Simulation summary

RbNaCO<sub>3</sub> (space group P3m1), uniaxial [0001] strain of -1.5% by GGA-PBEsol → strain energy 0.409 meV atom⁻¹, axial stress under uniaxial loading (tensile positive) -0.459 GPa
KBiZr<sub>2</sub>O<sub>6</sub> (space group P4/mmm) by r²SCAN → calculated minimum direct energy gap 2.974 eV
titanium dioxide (TiO<sub>2</sub>) (space group Pnma) by MACE-MPA-0 (machine-learned potential) (remark: doubtful) → energy difference ΔE vs. the rutile-type polymorph -34.70 meV atom⁻¹
In<sub>4</sub>AlGaSe<sub>3</sub>S<sub>3</sub> (space group Cm), (001) in-plane biaxial strain of +1% by DFT-LDA → harmonic mean of the directional hole effective masses 0.359 m0
beta-zinc metaphosphate, (001) in-plane biaxial strain of -1% by GGA-PBEsol → strain energy 1.032 meV atom⁻¹, mean biaxial stress (tension positive) -0.847 GPa
CoNiSi4 (space group C2/m), -4.5% biaxial strain in the (010) plane by GGA-PBEsol → calculated energy band gap 0.00 eV
K<sub>4</sub>CdP<sub>2</sub> (space group R-3m), uniaxial [0001] strain of +2% by DFT-LDA → frequency of the lowest Γ-point optical mode (negative values denote imaginary frequencies) 55.58 1/cm
KBiHf<sub>2</sub>O<sub>6</sub> (space group I-42m) by r²SCAN → calculated energy band gap 2.83 eV